DFT results

HSE06 on r2SCAN geometries predicts that N-site-doped GaN (P63mc, [Sb]/([Sb]+[N]) = 2.78%, N_Sb = 1.2×10²¹ cm⁻³) (periodically repeated neutral dopants, lattice constants fixed at the undoped r2SCAN values, no SOC) (remark: not checked against measurements) has a calculated ε̄ − E_V of the second-lowest in-gap impurity band of 1.00 eV, a calculated lower band edge of the next-to-lowest impurity band in the gap, above E_V of 0.85 eV, a calculated upper edge of the second-lowest dopant-induced band in the band gap above the valence-band maximum of 1.44 eV, an occupation of the second in-gap impurity band counted up from the lowest of 100 %, a Sb weight of the second-lowest in-gap impurity band of 39 % and a percentage of the second-lowest in-gap impurity band on the neighbors of Sb of 17 %.
HSE06 on r2SCAN geometries predicts that In2O3 (Ia-3) with Se on 2.08% of the O sites (9.5×10²⁰ cm⁻³) (periodic array of neutral dopants, at the undoped r2SCAN lattice, no spin-orbit coupling) (remark: not checked against measurements) has a calculated ε̄ − E_V of the second-lowest in-gap impurity band of 0.86 eV, a calculated lower band edge of the next-to-lowest impurity band in the gap, above E_V of 0.84 eV, a calculated upper edge of the second-lowest dopant-induced band in the band gap above the valence-band maximum of 0.87 eV, an occupation of the second in-gap impurity band counted up from the lowest of 100 %, a Se weight of the second-lowest in-gap impurity band of 33 % and a percentage of the second-lowest in-gap impurity band on the neighbors of Se of 8 %.
TASK on r2SCAN geometries predicts that Zn2SnO4 (P4122), with 12.5% of Zn replaced by Hf (3.1 × 10^21 cm^-3) (ordered neutral dopants, site CN = 6 (O neighbors), undoped-host lattice (r2SCAN), site sym. 1, w/o SOC) (remark: not checked against measurements; another form is close in energy, and other methods may prefer it) has a calculated ε̄ − E_V of the second-lowest in-gap impurity band of 2.64 eV, a calculated lower band edge of the next-to-lowest impurity band in the gap, above E_V of 1.86 eV, a calculated upper edge of the second-lowest dopant-induced band in the band gap above the valence-band maximum of 3.00 eV, an occupation of the second in-gap impurity band counted up from the lowest of 100 %, a Hf weight of the second-lowest in-gap impurity band of 2 % and a percentage of the second-lowest in-gap impurity band on the neighbors of Hf of 40 %.